Simulation summary

r2SCAN meta-GGA predicts that a neutral Al vacancy in AlCu2Ni (space group No. 8) (36-atom cell, μi = μi(pure element)) has a defect formation energy of 1.18 eV.
PET-OMat-S (machine-learned potential) gives a neutral Hf vacancy in HfSeH2 (space group R3m) (32-atom cell, from the pure elements) a defect formation energy of 5.54 eV.
r2SCAN meta-GGA predicts that neutral C on the N site in Ta2CN (space group No. 36) (32-atom cell, μi = μi(pure element)) has a defect formation energy of 2.18 eV.
PET-OMat-S (machine-learned potential) gives a neutral Zr vacancy in PtSnZrS6 (space group No. 8) (36-atom cell, μi = μi(pure element)) (remark: doubtful: it includes the strain energy of another functional's geometry) a defect formation energy of 7.12 eV.
SOGGA predicts that a neutral F vacancy in CsAgPbF6 (space group P312) (27-atom cell, from the pure elements) (remark: doubtful: it includes the strain energy of another functional's geometry) has a defect formation energy of 2.58 eV.
r2SCAN meta-GGA predicts that a neutral Ag vacancy in AgYMg2 (space group No. 216) (32-atom cell, μi = μi(pure element)) has a defect formation energy of 1.78 eV.
r²SCAN+rVV10+SOC predicts that a neutral Cu vacancy (site 3 of 3) in In2Cu9Sc (space group No. 12) (36-atom cell, μi = μi(pure element)) (remark: doubtful: it includes the strain energy of another functional's geometry) has a defect formation energy of 1.13 eV.
DFT (PBEsol) predicts that a neutral Li vacancy in LiAgCl2 (space group I-42d) (32-atom cell, from the pure elements) has a defect formation energy of 3.89 eV.